DFT results

1. Ru(0001) with 1 ML of H in fcc sites, surface Ru atom (bonded to 2 H and 9 Ru; level with the adsorbate-free surface's top heavy atom; one of 2 alike) beside reacted 3-hexyne (turned into C6H11 (with H from the slab, on H and Ru)), coverage 0.99 per nm²: r²SCAN ΔSCF on r²SCAN+rVV10 geometries (remark: its lab check passed, but had no case like this; other products may be lower) core-level Ru 3d5/2 binding energy (from the Fermi level, calibrated to one measured line) 279.70 eV, core-level Ru 3d5/2 binding-energy shift (relative to the substrate's own line) -0.29 eV, initial-state part of the Ru 3d5/2 shift (relative to the substrate's own line) -0.22 eV, final-state (screening) part of the Ru 3d5/2 shift (relative to the substrate's own line) -0.07 eV
2. bare RuAl(110), surface Ru atom (bonded to 6 Al and 4 Ru, and to Ga of the adsorbate; level with the adsorbate-free surface's top heavy atom) beside reacted GaCl3 (split into ClGa (on Ru) and 2 × Cl (on Al and Ru)), coverage 1.00 per nm²: PBEsol ΔSCF on r²SCAN+rVV10 geometries (remark: its lab check passed, but had no case like this; its calibration, in a metal, may not carry over; other products may be lower) core-level Ru 3d5/2 binding energy (from the Fermi level, calibrated to one measured line) 278.68 eV